Simulation summary

[Ag(C2HO4)(H2O)2] species in an aqueous medium, distorted T-shaped, singlet, ligand bound by 1 carboxyl O, protonated at carboxyl O; ligand, in any protonation state: oxalate; ωB97M-V/SMD//B3LYP-D4 with no outer waters; WBI(Ag–O_carboxyl): 0.18; WBI_min(Ag–OH2): 0.07; largest Wiberg index between silver and any aqua ligand: 0.16